{"compound": "CdZn5O6", "space_group": "Cm, #8", "method": "HSE06@PBE", "calculated band gap [eV]": 2.0}